Calculated properties

| compound | space group | system | functional | remark | result |
|---|---|---|---|---|---|
| Nb5W3 | P4/mmm | neutral W-on-Nb antisite (site 2 of 3), 32-atom cell, Nb-rich | DFT-PBEsol | - | formation energy -0.03 eV |
| orthorhombic indium vanadate | - | - | DFT-PBEsol | - | shear modulus (Hill average) 41.62 GPa; Young's modulus (Hill average) 106.8 GPa; Poisson's ratio (Hill average) 0.282; longitudinal speed of sound in a polycrystal 5.419 km/s; transverse speed of sound in a polycrystal 2.984 km/s; elastic Debye temperature 414.8 K |
| Au2BiSn | Pmmn, #59 | - | BLYP | doubtful: it includes the strain energy of another functional's geometry | formation energy -0.04 eV/atom |
| sodium bismuthide (Na3Bi) | P-3c1, #165 | substitutional Si impurity at the Bi site, site fraction 1/6 | DFT (r2SCAN) | doubtful: differences from other cells or methods may come from unequal k-meshes, smearings or other settings | largest spin moment on one atom 0.409 μB |
| BiO4Sc | P2/c, #13 | (001) slab, 8.0 Å thick film | HISS | doubtful: it includes the strain energy of another functional's geometry | surface energy 1.43 J/m2 |
| L12 AuCu3 | - | - | r2SCAN+SOC | - | density of states within about 0.4 eV of the Fermi level 0.277 states/eV per atom |
| ZrCuSiAs-type AsLaOZn | - | substitutional Hg impurity at the Zn site, site fraction 1/8 | r2SCAN+D3(BJ)+SOC | - | substitution energy 1.00 eV |
| NbPt2Si2Ta | Pmn21, #31 | - | DFT (r2SCAN) | - | density 13.16 g/cm³; mean distance to the nearest neighbour 2.478 Å; lattice constant a 3.812 Å; lattice constant b 6.452 Å; lattice constant c 7.391 Å; mean distance from Nb to its 13 nearest neighbours 2.899 Å |